First-principles data

Q: What does DFT-r2SCAN give for Y3Ag4Si4 [Immm]?
A: The resistivity times mean free path along worst axis is 65.3 ×10⁻¹⁶ Ω m².